Calculated properties

| Formula | Space group | Case | Method | Surface energy [J/m2] |
|---|---|---|---|---|
| W2RuTe4(0 0 1) slab | P-1 | - | r2SCAN+rVV10 | 0.4 |
| IrMgY2NaH12(11-20) slab | R3m | - | r2SCAN | 0.3 |
| Si2Te3(10-13) slab | P-31m | - | r2SCAN+rVV10 | 0.3 |
| CdZnO2 | P3m1 | (10-12) surface | r2SCAN | 0.8 |
| NiSmH4(1 1 1) slab | Cmcm | no spin | r2SCAN | 0.9 |
| AuBiTe(1 1 2) slab | C2/c | - | r2SCAN+rVV10 | 0.5 |
| LaPb2NaSe4(0 1 1) slab | Imma | - | r2SCAN | 0.3 |
| Cd3Ag(1 1 1) slab | I4/mmm | - | r2SCAN | 0.6 |
| CuLiTe(3 3 1) slab | F-43m | - | r2SCAN | 0.3 |
| Cs2SnTe4 | Pnma | (101) surface | r2SCAN+rVV10 | 0.2 |
| ZrDyB4(10-13) slab | P6/mmm | - | r2SCAN | 2.6 |
| Nb3TiHf2O9N3(1 0 0) slab | P2_1 | - | r2SCAN | 1.4 |
| GaSiPSe(11-20) slab | R3m | - | r2SCAN+rVV10 | 1.1 |
| Ag2Na4O(1 1 0) slab | I4/mmm | - | r2SCAN | 0.3 |
| V3W | Pm-3n | (210) surface | r2SCAN | 2.8 |
| Hf2N(1 1 1) slab | P4_2/mnm | - | r2SCAN | 2.2 |